Computed values

DFT-r2SCAN predicts that C solute atom in the Σ9 (221)/[1-10] symmetric tilt GB of face-centred cubic Rh (preferred interstitial site, areal solute density 1/0.87 nm⁻²) (remark: this method missed its lab check) has a solute segregation energy, referenced to an interstitial site in bulk Rh (negative values favour segregation) of -0.65 eV.